First-principles data

LAK on r²SCAN geometries gives a Zn atom (bonded to 4 O; to 5 O without the defect; 2.59 Å from the defect) at an O vacancy (charge 0; the missing O was bonded to 1 In, 2 Ga and 1 Zn; nearest metals In at 1.2 Å, Ga at 1.7 Å, Ga at 2.3 Å, Zn at 2.6 Å and In at 3.6 Å) in melt-quenched amorphous InGaZnO4 (quench rate 270 K/ps) (remark: such values missed their lab check; a learned potential made the glass) an electric quadrupole interaction constant C_Q(⁶⁷Zn) of 20.2 MHz.